Calculations on Ce₂RbO₄ (Cmcm) with r2SCAN+U yield an atomic volume of 17.6 A^3/atom.
With r2SCAN+rVV10 shifted to the HSE06 gap, we obtain for C24H18CuN8O2 (P-1) a calculated E_onset − Eg of 0.56 eV, an E_onset (direct absorption, α = 10/μm) of 3.54 eV, an α_dir(589 nm) of 0.00 per μm and an ideal solar conversion efficiency of a 0.5 micron thick PV cell without phonon-assisted absorption of 4.0 %.